First-principles data

* monoclinic LaO₆OsSr₂ [P2₁/c, no. 14]: DFT (r2SCAN) energy above hull 6 meV/atom, cohesive energy 5.92 eV/atom, density 6.74 g/cm³, formation energy with spin-orbit coupling -2.657 eV/atom
* hexagonal Pd₆Sb₄Sr [P-6m2, no. 187], 121Sb Mössbauer effect: DFT (r2SCAN) mean isomer shift against InSb 0.85 mm/s
* triclinic B₁₀Ba₂O₁₇ [P-1, no. 2]: DFT (r2SCAN) mean Bader charge (Ba) 1.71 e, mean Bader charge (B) 2.44 e, mean Bader charge (O) -1.64 e
* monoclinic AuLaOSe [P2₁, no. 4]: hybrid DFT (HSE06) calculated band gap 2.14 eV
* trigonal ordered LiBr₀.₅Cl₀.₅ [P3m1, no. 156]: DFT (r2SCAN) electron density of states mass 0.47 m_e, effective density of conduction states at 300 K 8.1e+18 per cm³, distance to the next conduction band 2.06 eV, hole mass 2.3 m_e, hole density of states mass 5.4 m_e, effective density of valence states at 300 K 3.1e+20 per cm³
* monoclinic Br₅LaLiRb [C2/c, no. 15]: r²SCAN+rVV10 field gradient Vzz (Rb) 4.17 ×10²¹ V/m², field gradient's asymmetry (Rb) 0.40, quadrupole coupling size (Rb) 13.5 MHz, highest NQR line (Rb) 6.91 MHz, field gradient Vzz (Li) -0.028 ×10²¹ V/m², field gradient's asymmetry (Li) 0.88
* orthorhombic GaIr₂La₂ [Immm, no. 71]: DFT (r2SCAN) field gradient Vzz (La) 8.11 ×10²¹ V/m², field gradient's asymmetry (La) 0.94, quadrupole coupling size (La) 40.4 MHz, highest NQR line (La) 7.84 MHz, field gradient Vzz (Ga) 10.7 ×10²¹ V/m², field gradient's asymmetry (Ga) 0.37
* monoclinic F₃SV [P2₁/c, no. 14]: r²SCAN+U Neel temperature 22 K, mean field temperature 63 K, Curie Weiss temperature -55 K, magnon bandwidth 15 meV, fastest magnon speed 6.7 km/s, slowest magnon speed 2.6 km/s